| Compound | Symmetry | Method | Remark | Result | lab value |
|---|---|---|---|---|---|
| Cu3PdO3 | P4122 | r²SCAN+U+rVV10 | - | maximum on-site magnetic moment 0.63 μB; μ_0M_s 0.00 T; ferromagnetic stabilization energy relative to the lowest competing magnetic order -16 meV per magnetic atom | - |
| Ba₅C₂F₂ | Cm | r2SCAN | - | maximum on-site magnetic moment 0.07 μB; μ_0M_s 0.04 T; absolute DOS spin polarization at EF 8 % | - |
| BaCaVO(PO4)2 | P21/c | r²SCAN+U | the magnetic order is undecided | maximum on-site magnetic moment 0.72 μB; μ_0M_s 0.06 T; ferromagnetic stabilization energy relative to the lowest competing magnetic order 0.0 meV per magnetic atom | - |
| GaMn | Pmma | r2SCAN | - | maximum on-site magnetic moment 3.52 μB; μ_0M_s 0.00 T; absolute DOS spin polarization at EF 0.00 %; ferromagnetic stabilization energy relative to the lowest competing magnetic order -59.6 meV per magnetic atom | GaMn (L1_0, P4/mmm): saturation magnetisation = 0.78 T |